First-principles data

| crystal | symmetry | case | functional | remark | result |
|---|---|---|---|---|---|
| amorphous GaZnO_x (Ga/Zn = 1/5) | - | O atom (bonded to 4 Zn at 1.93 to 1.96 Å), defect-free, quenched sample 6 | HSE06 on r2SCAN geometries | such values missed their lab check; a learned potential made the glass; the sign means little, as η is near 1 | NQCC C_Q for ¹⁷O 1.50 MHz |
| SH/H-terminated Ge(100)-(2×1) (one of each per dimer, all SH on the same side of the dimer row) | - | band of the antisymmetric C-H stretch of CH3 bonded to Si (6 modes per cell) at the reacting site after the step S-H* + SiMe3(NMe2) → S-SiMe3* + HNMe2, 1.3 nm² cell | PBEsol | not checked against measurements; the product may have lower forms; rough, from few k-points | total in-plane IR intensity per cell (both components added) 18 km/mol |
| Si_C near the 4H-SiC(1-100)/SiO2 interface | - | 0.2 Å into the amorphous SiO2 from interface 2, at a site bonded to 1 O + 3 Si | HSE06 | one site in one model; its depth differs with its charge; this method missed its lab check | Fermi-contact term A_iso for Si-29, atom of highest spin density, q = +1 -11.2 MHz |
| Si | Fd-3m | S on Si's site at the Frank partial of interstitial type, Burgers vector 1/3⟨111⟩, line along ⟨110⟩, fault plane (111), core structure: 5/7 ring, with every atom fourfold, one defect per 15.4 Å of line | HSE06 on r2SCAN geometries | the same calculation in r2SCAN missed its lab check | defect–dislocation binding energy at E_F = E_V + 0.19 eV, positive for attraction 1.19 eV; defect–dislocation binding energy at E_F = E_V + 0.8 eV, positive for attraction 1.80 eV |
| gaseous Rh(acac)2 | - | name: bis(acetylacetonato)rhodium | G0W0@ωB97X-D3(BJ)//ωB97X-D3(BJ) | not checked against measurements | BE of occupied level 25 (levels counted from the highest, degeneracies grouped) 17.0 eV; BE of occupied level 26 (levels counted from the highest, degeneracies grouped) 18.0 eV; BE of occupied level 27 (levels counted from the highest, degeneracies grouped) 19.2 eV; BE of occupied level 28 (levels counted from the highest, degeneracies grouped) 22.5 eV; BE of occupied level 29 (levels counted from the highest, degeneracies grouped) 23.8 eV; BE of occupied level 30 (levels counted from the highest, degeneracies grouped) 24.5 eV |
| individual Sb atom on the (100) surface of Pd | - | - | transition-state theory on r2SCAN+rVV10 with PBEsol's prefactor | this method missed its lab check on barriers; the slab's magnetism may be an artefact; the prefactor is assumed, and may be tenfold off | exchange rate per path with a surface atom at 25 °C 2.6e-05 s⁻¹; exchange rate per path with a surface atom at 100 °C 0.071 s⁻¹; exchange rate per path with a surface atom at 250 °C 580 s⁻¹; exchange rate per path with a surface atom at 400 °C 85000 s⁻¹ |
| tetragonal rutile SnO2 | - | niobium substituting for tin complexed with zinc substituting for tin, charge +1, spin 1, about C1 symmetry, nucleus: Sn with 6 O at 2.02 to 2.21 Å, 3.69 Å from the atom with the most spin | HSE06 | the isotropic part lacks core polarization | isotropic ¹¹⁹Sn hyperfine coupling constant A_iso 59.3 MHz; A_dip(¹¹⁹Sn) (A∥ = A_iso + 2A_dip) 3.08 MHz |
| bare C54-TiSi2(001) | - | S atom (bonded to 2 O, and to Si of the surface) of intact adsorbed SO2, coverage 0.64 per nm² | RPBE ΔSCF on r2SCAN+rVV10 geometries | its lab check passed, but had no case like this; the thin slab distorts; the surface is metastable, as it has a lower form; at best metastable, as a reacted form is lower | S 2p3/2 binding energy (referenced to the Fermi level, calibrated to one measured line) 165.05 eV |